Computed values

| compound | symmetry | method | remark | formation energy [eV per atom] |
|---|---|---|---|---|
| Pt₂NiSi₄ | R3̄m, rhombohedral | DFT-PBEsol | - | -0.53 |
| Sc4CSn2 | I4/mmm | PET-MAD-S 1.6 (machine-learned potential) | - | -0.84 |
| HfPdAgIn | F-43m | DFT-HSE06 | doubtful: it includes the strain energy of another functional's geometry | -0.48 |
| LaRhGa | P6₃/mmc, hexagonal | DFT-r2SCAN | - | -0.83 |
| Zr₅Rh₄Cu | P4/mmm, tetragonal | PET-OMAD-S (machine-learned potential) | - | -0.63 |
| ScWN₃ | P2₁/m, monoclinic | MACE-MPA-0 (machine-learned potential) | - | -1.00 |
| Sr₃Zn₁₁ | Immm, orthorhombic | DFT-r2SCAN | - | -0.21 |
| ScZr4Ru5 | P4/mmm | PET-MAD-S 1.6 (machine-learned potential) | - | -0.73 |
| Zn₂SnGeP₄ | I4̄, tetragonal | DFT-PBEsol | - | -0.20 |
| Y₄Co₂NiGa | Pmm2, orthorhombic | DFT-HSE06 | doubtful: it includes the strain energy of another functional's geometry | -0.15 |
| FeCo4Ni | P3m1 | DFT-HSE06 | doubtful: it includes the strain energy of another functional's geometry | 0.00 |
| ScU₃Re₈ | P3m1, trigonal | MACE-MPA-0 (machine-learned potential) | - | -0.05 |
| CoNiAl | I41md | MACE-MPA-0 (machine-learned potential) | - | -0.34 |
| Cd₂BiSbAs₂O₁₀ | P1, triclinic | LAK | doubtful: it includes the strain energy of another functional's geometry | -1.56 |
| In₅Ga₂N₇ | I4̄m2, tetragonal | DFT-r2SCAN | - | -0.21 |
| HfZr4Ag | P4/mmm | PET-OMat-S (machine-learned potential) | - | -0.03 |
| Fe5Pt3PdNi | P4mm | DFT-HSE06 | doubtful: it includes the strain energy of another functional's geometry | -0.38 |
| CsScMnBr6 | P312 | DFT-r2SCAN | - | -1.89 |
| Ag2TeI4 | I4/m | optB88-vdW | doubtful: it includes the strain energy of another functional's geometry | -0.40 |
| TiNb₂Ru₃ | P3̄m1, trigonal | r²SCAN+SOC | - | -0.42 |
| YScCTe | P63mc | DFT-PBEsol | - | -0.92 |
| Ba₄Ta₂O₉ | P6₃/m, hexagonal | DFT-HSE06 | - | -3.06 |
| Ti₂VN₃ | P2₁/m, monoclinic | DFT-PBEsol | - | -1.71 |
| Y₂AgSe | Cmcm, orthorhombic | PET-OMAD-S (machine-learned potential) | - | -1.09 |